First-principles data

## H_i in a-In-Ga-Mg-O (In:Ga:Mg = 1:1:1)
HISS results
remark: a learned potential made the glass; not checked against measurements
standard deviation over samples of the transition level (+1/-1, between each charge's most stable site, counting only the hydride at -1): 0.17 eV
standard deviation over samples of the transition level (+1/-1, between each charge's most stable site): 0.22 eV

## indium monophosphide (InP) (space group F-43m, #216), arsenic on the phosphorus sublattice at the P-core 90° Shockley partial dislocation, Burgers vector 1/6⟨112⟩, line along ⟨110⟩, glide plane (111), core structure: glide set, with the double-period reconstruction, one defect per 16.7 Å of line
dielectric-dependent r2SCAN hybrid on r2SCAN geometries results
remark: the same calculation in r2SCAN missed its lab check in Si
binding energy to the dislocation (positive if they attract, charge 0): 0.10 eV

## β-trisilicon tetranitride (space group P6$_{3}$/m, #176), complex formed by a Hf-for-Si substitution and a N monovacancy, on the N site with 3 Si neighbours at a mean 1.73 Å, net spin 0 μB at charge +3 and 1 μB at charge +2, in a metastable form at charge +2
DD-r2SCAN results
remark: one charge is never the lowest (negative U)
transition level above valence band (+3/+2): 0.82 eV
transition level below conduction band (+3/+2): 6.14 eV

## C (space group Fd-3m), interstitial H at the 90° Shockley partial, Burgers vector 1/6⟨112⟩, line along ⟨110⟩, glide plane (111), core structure: glide set, with the double-period reconstruction, one defect per 10.1 Å of line
r2SCAN results
remark: not checked against measurements
transition level above the bulk valence band (+1/0, at the core): 0.51 eV
transition level above the bulk valence band (0/-1, at the core): 2.88 eV
transition level above the bulk valence band (+1/0, in the bulk): 1.00 eV
transition level above the bulk valence band (0/-1, in the bulk): 3.39 eV

## hydroxylated w-ZnO(0001) with a bridging OH coverage of 5.6 nm⁻², C atom (in C4H10In; bonded to 2 H, C and In; one of 2 alike) of the adsorbed product of the step O-H* + InEt3 → O-InEt2* + C2H6, coverage 0.92 per nm²
r2SCAN on r2SCAN+rVV10 geometries results
remark: the slab has an unscreened polarization field; the product may have lower forms
Bader charge of C (ground state): -0.32 e
Bader charge of C (with the core hole, counting its charge): -1.11 e
adsorbate's gain of Bader electrons with the core hole (which overstates the charge transfer): 0.17

## EtSH adsorbed on hydroxylated α-Al2O3(0001), with 5.1 terminal OH and 5.1 bridging OH per nm², coverage 0.73 per nm², intact
ωB97M-V//r2SCAN+rVV10 results
remark: not checked against measurements
adsorption energy (negative if bound): -0.63 eV

## elementary step CH$_{3}$CH* + * → CH$_{2}$CH* + H* on NiAl(100) with Al termination
RPBE//rev-vdW-DF2 results
activation barrier from the adsorbed reactant: 1.13 eV

## 2H-molybdenum(IV) telluride, Ge-for-Mo substitution
HSE06 results
distance from the Ge atom to its nearest neighbour, Te (charge +1): 2.66 Å
displacement of the Ge atom from the lattice site (charge +1): 1.11 Å
distance from the Ge atom to its nearest neighbour, Te (charge 0): 2.67 Å
displacement of the Ge atom from the lattice site (charge 0): 0.96 Å
distance from the Ge atom to its nearest neighbour, Te (charge -1): 2.66 Å
displacement of the Ge atom from the lattice site (charge -1): 0.89 Å

## bare Ru(0001), C atom (in C7H9; bonded to 3 C, and to Ru of the surface) of the adsorbed product of the step Ru(EtCp)2 → Ru(EtCp)* + EtCp*, coverage 0.99 per nm²
r2SCAN+rVV10 results
remark: the product may have lower forms
shortest bond length C-C: 1.43 Å
longest bond length C-C: 1.50 Å
bond length C-Ru (to the surface): 2.54 Å
height above the adsorbate-free surface's top heavy atom: 2.2 Å

## the reaction AlH(CH3)* → AlH* + CH3* on Al-terminated Ni2Al3(10-11)
harmonic transition-state theory on r2SCAN+rVV10//rev-vdW-DF2 results
remark: the same calculation in rev-vdW-DF2 missed its lab check on barriers
log10 of the forward rate constant in s⁻¹ (200 °C): 6.4
log10 of the forward rate constant in s⁻¹ (300 °C): 7.4
log10 of the forward rate constant in s⁻¹ (400 °C): 8.1
log10 of the backward rate constant in s⁻¹ (300 °C, per site at unit coverages): 6.2

## attack by the O atom of aqueous NH$_{2}$OH on SiO$_{2}$ (modeled by the Si(OSiH$_{3}$)$_{2}$F-OSiH$_{3}$ cluster) with rupture of the Si–O bond, 3 further explicit waters, etchant at 1 mol/L, associative path
PBE0-D3(BJ)/SMD//B3LYP-D4 results
remark: this method missed its lab check; in ωB97M-V/SMD it lies below a neighboring minimum, so is no barrier from that side
Gibbs energy of the second transition state relative to the separated reactants (H transfer, 25 °C): 69.6 kJ/mol
Gibbs energy of the third transition state relative to the separated reactants (Si-O breaks, 25 °C): 78.3 kJ/mol

## amorphous ternary oxide containing indium and gallium in a mole ratio of 2 to 1, O atom (bonded to 1 In and 2 Ga; 2.20 Å from the defect) at interstitial H (charge +1; as a hydroxyl; nearest metals In at 2.6 Å, In at 2.6 Å, In at 2.8 Å, Ga at 2.8 Å and Ga at 3.0 Å)
r2SCAN results
remark: such values missed their lab check; a learned potential made the glass
quadrupole coupling C_Q of ¹⁷O: 5.11 MHz
field-gradient asymmetry η: 0.42